- tetragonal Ta2W2Ti in I4mm: PBEsol+DMFT maximum dynamically screened moment of a d shell in the paramagnetic state 0.189 μ_B, highest instantaneous on-site magnetic moment of the d electrons 1.611 μ_B, quasiparticle mass enhancement 1.050
- tetragonal Mn2RuAl3 in P4/mmm: PBEsol+DMFT maximum dynamically screened moment of a d shell in the paramagnetic state 2.254 μ_B, highest instantaneous on-site magnetic moment of the d electrons 2.745 μ_B
- tetragonal LaNiPdAs2 in I-4m2, +1% (110) biaxial strain: PBEsol+DMFT maximum dynamically screened moment of a d shell in the paramagnetic state 0.060 μ_B, highest instantaneous on-site magnetic moment of the d electrons 0.973 μ_B, quasiparticle mass enhancement 1.186
- orthorhombic Zr2RuSi2 in Immm: PBEsol+DMFT maximum dynamically screened moment of a d shell in the paramagnetic state 0.081 μ_B, highest instantaneous on-site magnetic moment of the d electrons 1.475 μ_B, quasiparticle mass enhancement 1.048
- Ta2WRu in Fm-3m: PBEsol+DMFT maximum dynamically screened moment of a d shell in the paramagnetic state 0.066 μ_B, highest instantaneous on-site magnetic moment of the d electrons 1.505 μ_B, quasiparticle mass enhancement 1.035
- tetragonal Sr2Cr3As2O2 in I-4m2, pressure: 12 GPa: PBEsol+DMFT maximum dynamically screened moment of a d shell in the paramagnetic state 3.348 μ_B, highest instantaneous on-site magnetic moment of the d electrons 3.553 μ_B
- B1 VC, applied [110]–[001] shear of +3.38%: PBEsol+DMFT maximum dynamically screened moment of a d shell in the paramagnetic state 0.130 μ_B, highest instantaneous on-site magnetic moment of the d electrons 1.720 μ_B, quasiparticle mass enhancement 1.175
- trigonal ZrMoSe3Te in P3m1, applied [1-100]–[0001] shear of +1.5%: PBEsol+DMFT maximum dynamically screened moment of a d shell in the paramagnetic state 0.078 μ_B, highest instantaneous on-site magnetic moment of the d electrons 1.803 μ_B, quasiparticle mass enhancement 1.024